Computed values

Crystal & Space group & Functional & Result \\
\hline
mercury manganese tungsten bromide (HgMnWBr₇) & C2 & r²SCAN+U+rVV10 & calculated density 5.49 g/cc; energy above the convex hull of competing phases 44 meV atom⁻¹ \\
calcium palladium chloride (CaPdCl₆) & P3̄1c & r²SCAN+rVV10 & calculated density 2.89 g/cc; energy above the convex hull of competing phases -5 meV atom⁻¹; cohesive energy 3.23 eV per atom \\
lutetium cobalt beryllium silicide (LuCoBeSi) & Cmcm & r2SCAN meta-GGA & calculated density 7.90 g/cc; cohesive energy 4.81 eV per atom; DOS at the Fermi level 0.369 per eV per atom \\
yttrium manganese oxide (Y₂Mn₆O₉) & P3̄1m & r²SCAN+U & calculated density 5.13 g/cc; energy above the convex hull of competing phases 90 meV atom⁻¹ \\